First-principles data

formula & space group & system & method & remark & result \\
\hline
α-quartz SiO2(10-10) with 7.6 vicinal silanols per nm² & - & etch step (*O)SiF3 + H2O(g) → *OH + SiF3(OH)(g) (H2O breaking the last Si-O back bond; once the site has reacted with 2 HF), 1.31 nm² cell & r2SCAN+rVV10 & not checked against measurements & initial-state adsorption energy Ead (negative for binding) -0.76 eV; ΣE(isolated products) − ΣE(isolated reactants) 0.16 eV; ΔE on going from isolated reactants to isolated products at the preferred site among those tested 0.10 eV; ΔE (separated reactants → adsorbed products) -0.64 eV; E_des of the gaseous product 0.80 eV \\
AlMo3 & Pm-3n & suspended 0.74 nm diameter [111]-oriented nanowire, 24-atom Al6Mo18 repeat unit & PBEsol on rescaled r2SCAN geometries & functionals differ widely on its moments & maximum magnetic moment per atomic site 0.00 μ_B \\
gaseous S(OiPr)2 & - & name: diisopropoxosulfur & CCSD(T)//ωB97X-D3(BJ) & not checked against measurements & vertical ionisation energy (VIE) 8.38 eV; adiabatic ionization energy 7.73 eV; adiabatic electron affinity EA_ad 0.14 eV \\
amorphous In-Ga oxide (In:Ga = 2:1) & - & O atom (bonded to 3 In at 2.10 to 2.19 Å), defect-free, quenched sample 4 & LAK on r2SCAN geometries & such values missed their lab check; a learned potential made the glass & C_Q(¹⁷O) 4.18 MHz \\
an N dangling bond (backed by three Ga) with added F near the interface of Si3N4 on the polar faces of GaN & - & 1.0 Å into the GaN from interface 2, the N face, (000-1), of GaN against Si3N4 & TASK & one site in one model; a lower structure may be missing; the passivant doesn't stay bonded at the defect; the defect moves or rebonds away from this site; a nearby site is lower; a lower state of another sort isn't counted; its depth differs with its charge; the same calculation in HSE06 missed its lab check & 0/-1 CTL relative to the GaN VBM 0.20 eV \\
CuCl2(001) & - & reaction Cu(dmae)* + Cl* → Cu vacancy + CuCl(dmae)(g) (dmae = 2-dimethylaminoethoxide) at a top Cu atom (originally bonded to 4 Cl), 1.67 nm² cell & r2SCAN+rVV10 & not checked against measurements; a lower magnetic state may exist & energy to desorb the etch product 3.14 eV \\
a-Al2O3 on a-InGa3Zn2O8 & - & O atom (bonded to 1 H at 1.00 Å and 2 Al at 1.78 to 1.86 Å; bonded to the added H; 1.9 Å into the amorphous Al2O3 from the interface) at an O vacancy with added 2 H (charge +4; 0.4 Å into the amorphous Al2O3 from the interface) in a stack & HSE06 & one small model of the interface; includes a wider rearrangement of the stack; an unsure alignment; the passivant doesn't stay bonded at the defect & O IAO charge (ground state) -0.79 e \\
intermediate of the gas-phase ligand exchange MoO2(acac)2 + SiH3N(CH3)2 → MoO2(N(CH3)2)(acac) + SiH3OC(CH3)(CHC(CH3)(O)) & - & singlet, with both the old and the new bonds; acac: acetylacetonate & ωB97X-V & - & Hirshfeld charge of the first reactant fragment 0.11 e \\
GaAs (111)A (clean, 2x2 reconstruction) & - & reaction H2S(g) → SH* + H* (dissociative adsorption; SH goes to the Ga atom and H to the As atom) at two bonded surface atoms (bare Ga and bare As), periodic surface cell, 1.66 nm² & HSE06-D3(BJ)//r2SCAN+rVV10 & r2SCAN+rVV10 missed its lab check on barriers & energy barrier measured from the adsorbed state 0.71 eV; TS energy vs. separated reactants 0.21 eV; activation energy of the reverse reaction 0.94 eV \\
amorphous HfSiO4 & - & reaction Hf-O + HBr → Hf-Br + H-O of one molecule with one Hf-O bond, at one 1.99 Å bond picked for a low transition state, with the attacked Hf bonded to 5 O, and the leaving O to 1 Si and 1 Hf at an angle of 109° to the bond & r2SCAN+rVV10 & a learned potential made the glass; the attacked bond doesn't fully break & calculated Eg (Γ point, TS) 4.21 eV; calculated zone-centre energy gap of the cell at the product geometry 3.87 eV \\
MoP & P-6m2 & germanium diffusing by the vacancy mechanism, substitutional on the Mo site, paired with V_Mo & r²SCAN & a structure wasn't relaxed in its final electronic state & Bader atomic charge of germanium in the transition-state configuration 0.33 e; magnetic moment of Ge at the transition state 0 μ_B; relaxation volume ΔV_rel at the transition state 8.4 Å3; shortest Ge-P interatomic distance at the saddle point 2.47 Å; shortest Ge-Mo interatomic distance at the saddle point 2.83 Å \\
W(CH3)6(ads) → W(CH2)(CH3)5(ads) + H(ads) on WSi2(112) (tetragonal, Si termination, Cl precoverage 6.4 nm⁻²) & - & cell cross-section 1.24 nm^2 & harmonic transition-state theory on r2SCAN+rVV10//rev-vdW-DF2 & the same calculation in rev-vdW-DF2 missed its lab check on clean surfaces' barriers; the surface itself rearranges; an adsorbed state may be short-lived; only a state on top of the layer, and a chemisorbed one may have been missed; the layer has a lower arrangement that the search missed; the layer rearranges into a higher form than its reference, and a lower one may exist; may include a further rebuilding of the surface; only an estimate, as no saddle converged; may be too fast, as any rise to the separated fragments isn't counted & log10(k1/s⁻¹), forward step, T = 200 °C 0.7; log10(k1/s⁻¹), forward step, T = 300 °C 2.5; log10(k1/s⁻¹), forward step, T = 400 °C 3.8 \\
bcc Mo Σ19 (116)[1-10] symmetric tilt grain boundary containing Ir & - & A = 0.61 nm² per solute & r²SCAN & not checked against measurements & E_seg^FS (substitutional site in bulk Mo → as-cleaved surface site, negative = bound) -1.23 eV \\
the aqueous cleavage of the Si-O bond of Si(OH)F2-OH by H2F3⁻ & - & 3 further explicit waters, etchant at 1 mol/L, associative path & PBE0-D3(BJ)/SMD//B3LYP-D4 & this method missed its lab check & ΔG‡(25 °C, largest rise from reactants or any earlier minimum) 31.2 kJ mol⁻¹; per-bond log10 TST rate (rate in s⁻¹) for 1 M etchant at T = 25 °C 7.3 \\
C & Fd-3m & Ge on C's site next to Mg on C's site, charge 0, atom: C with 3 C at 1.48 to 1.63 Å, 1 Mg at 1.83 Å and 1 Ge at 2.33 Å, 1.8 Å from the defect & PBEsol ΔSCF on r2SCAN geometries & such values missed their lab check; one k-point can split like atoms by about 0.3 eV & change in carbon 1s binding energy from its perfect-crystal value -1.81 eV \\
zircon-type O4SiZr & - & Y_Zr-Y_Zr, most stable geometry for each charge state & HSE06 & the spin is unsure; not checked against measurements & trap level Et − Ev (0/-) 0.51 eV; pressure derivative of the (0/-1) level position above the valence-band maximum -2 meV/GPa; d[EC − ε(0/-1)]/dP 30 meV/GPa \\
bare Cu(110) & - & Cl atom (in Cl4Mo; bonded to Mo, and to Cu of the surface; one of 2 alike) of the adsorbed product of the step MoCl5 → MoCl4* + Cl*, coverage 0.93 per nm² & RPBE ΔSCF on r2SCAN+rVV10 geometries & its lab check passed, but had no case like this; the product may have lower forms & Cl 2p3/2 binding energy (referenced to the Fermi level, calibrated to one measured line) 198.56 eV \\
pristine iridium (111) substrate & - & O atom (in CO; bonded to C) of reacted Co(CO)3(NO) (split into C2CoNO3 (on Ir) and CO (on Ir)), adsorbed at an areal density of 0.98/nm² & r2SCAN+rVV10 & other products may be lower & internuclear distance of the oxygen-carbon bond 1.15 Å; perpendicular height above the outermost heavy atom of the adsorbate-free substrate 3.2 Å \\
a-InGaZnO (In:Ga:Zn = 5:1:6) & - & O atom (bonded to 2 In and 1 Ga; 3.83 Å from the defect) at an O vacancy holding one H (charge -1; as H on metal; the missing O was bonded to 2 In and 2 Zn; nearest metals Zn at 2.0 Å, In at 2.0 Å, Zn at 2.2 Å, In at 2.4 Å and Zn at 3.1 Å) & r²SCAN & not checked against measurements; a learned potential made the glass; it may ionize in a larger cell; metals trap two of the electrons, and in HSE06 such forms are almost never as stable as charge +1; without the cell's charged background, about 0.2 eV higher per unit of positive charge; with the core hole its sign may differ & initial-state O 1s core-level shift (CLS) from the mean O binding energy in the defect-free film 0.12 eV; initial-state O 1s core-level binding energy shift relative to the same atom in the defect-free structure 0.03 eV \\
MoOCl4* → MoCl4* + O* over Si-terminated Mo3Si(110) in the presence of 3.0 N(CH3)2 per nm² & - & cell cross-section 1.35 nm^2 & rev-vdW-DF2 & the barrier may be too high, as the path starts above the reactants' lowest state; the saddle has no imaginary mode on a rigid slab; the layer rearranges into a higher form than its reference, and a lower one may exist & breaking Mo-O bond distance at the TS 3.15 Å; q_Bader(ads) at the TS -2.28 e; ZPVE correction to the forward barrier height -0.02 eV \\
gas-phase reaction [AlMeCl2]2 → 2 AlMeCl2 & - & - & a collision-limit estimate on PBE0-D3(BJ) & not checked against measurements & log10 of the upper-bound first-order rate constant (s⁻¹) in the high-pressure limit at 200 °C 5.0; log10 of the upper-bound first-order rate constant (s⁻¹) in the high-pressure limit at 300 °C 7.5; log10 of the upper-bound first-order rate constant (s⁻¹) in the high-pressure limit at 400 °C 9.2 \\
amorphous In-Zn oxide (In:Zn = 5:1) & - & In atom (with a share of the trapped electrons; neighbours O at 2.06, 2.08, 2.19 and 2.52 Å; nearest metal In at 2.77 Å; 2.0 Å from the defect) at an O vacancy holding one H (charge -1; as H on metal; the missing O was bonded to 4 In; nearest metals In at 1.9 Å, In at 2.0 Å, In at 2.3 Å, In at 2.9 Å and Zn at 3.7 Å) & r²SCAN & a learned potential made the glass; it may ionize in a larger cell; metals trap two of the electrons, and in HSE06 such forms are almost never as stable as charge +1 & change in s-orbital occupation in the atomic sphere relative to the same atom in the defect-free structure 0.10 \\
*SiH3CH3 decomposition to *CH3 + *SiH3 over the Si-terminated (10-12) facet of TaSi2 already covered by 6.5 I adatoms per nm² & - & cell cross-section 1.53 nm^2 & rev-vdW-DF2 & not checked against measurements; the surface itself rearranges; an adsorbed state may be short-lived; the layer rearranges into a higher form than its reference, and a lower one may exist; the search may have missed a lower arrangement of the layer & ΔE of reaction with adsorbates at infinite separation 1.41 eV \\
the gas-phase ligand exchange WH2F4 + SiH4 → WH3F3 + SiH3F & - & - & CCSD(T)//ωB97X-D3(BJ) & not checked against measurements; a structure keeps a stray imaginary mode; its basis overbinds saddles with such heavy atoms, so the barrier is probably too low & enthalpy barrier at 298 K with respect to the free reactants on the singlet potential energy surface 10.4 kJ mol⁻¹ \\
gaseous BHF2 & - & name: difluoroborane & binary-encounter-Bethe (BEB) theory on G0W0 levels//ωB97X-D3(BJ) & not checked against measurements & rate coefficient for ionization by electron impact (Maxwell–Boltzmann distribution, k_BT_e = 2 eV) 8.8e-18 m³/s; rate coefficient for ionization by electron impact (Maxwell–Boltzmann distribution, k_BT_e = 3 eV) 1.6e-16 m³/s; rate coefficient for ionization by electron impact (Maxwell–Boltzmann distribution, k_BT_e = 5 eV) 2e-15 m³/s; rate coefficient for ionization by electron impact (Maxwell–Boltzmann distribution, k_BT_e = 10 eV) 1.7e-14 m³/s \\
a-InGaZnO (In:Ga:Zn = 5:1:3) & - & Ga atom (bonded to 4 O at 1.81 to 1.85 Å), no defects, quench #5 & r2SCAN with semicore states & such values missed their lab check; a learned potential made the glass & ⁷¹Ga quadrupolar coupling constant C_Q -11.2 MHz \\
SiTi & Pnma & sulfur trapped by the silicon vacancy, S with 7 Ti and 2 Si neighbors, including Si vacancy formation, chemical potentials from gaseous S2 for S and the pure element for Si & r2SCAN+rVV10 on rescaled r2SCAN geometries & not checked against measurements & solution energy without ZPE correction -0.46 eV; dissolution energy with r2SCAN zero-point correction -0.43 eV \\
Bi on Ti's site in amorphous Ti35Al15N50 & - & mean over sites & RPBE on r2SCAN geometries & not checked against measurements; a learned potential made the glass & substitution energy relative to bulk Bi and bulk Ti 4.82 eV \\
reaction Rh(CH2CHCHCH2)(Cp)* → Rh(CH2CHCHCH)(Cp)* + H* on Rh(111) precovered with 5.7 NH per nm² & - & cell cross-section 1.57 nm^2 & harmonic transition-state theory on RPBE//rev-vdW-DF2 & may be too fast, as any rise to the separated fragments isn't counted & log10(sr) at 300 °C, with sr the reactive sticking coefficient without blocking by the layer -27.4 \\
rutile O2Sn & - & Hg_Sn center, charge +1, spin 1/2, about C2h symmetry, nucleus: O with 1 Hg at 2.05 Å and 2 Sn at 2.09 to 2.13 Å, 2.65 Å from the atom with the most spin, mean of 2 alike & r2SCAN on HSE06 geometries & the sign means little, as η is near 1 & CQ(¹⁷O) -10.3 MHz \\
gas-phase reaction CF2C(OH)CHC(CF3)OH → CF2CCHC(CF3)O + H2O & - & - & RPBE//PBE0-D3(BJ) & not checked against measurements & ΔH_rxn at 298 K 80.1 kJ mol⁻¹ \\
a Ge vacancy near the interface of GeO2 on Ge(001) & - & 8.4 Å into the Ge from interface 2, at a site bonded to 4 Ge, Fermi level at the VBM of Ge, against Ge & r²SCAN & one site in one model; not converged with the cell's size; not checked against measurements & formation energy (q = +1) 3.36 eV; formation energy (q = -1) 2.76 eV; formation energy (q = -2) 2.76 eV; formation energy (q = -3) 3.24 eV \\